Calculations on ordered Mg0.5Cd0.5O (Cm, no. 8) with r²SCAN yield a mh* (∥ b) of 0.76 m_0 and a mh at 3° to [001] of 11 m_0.
With r2SCAN+rVV10, we obtain for RbYMgTe3 (Cmcm) a hole mass along the a-axis of 0.27 m_0, a c-axis hole mass mh,c of 1.4 m_0 and a mh* (∥ b) of 2.0 m_0.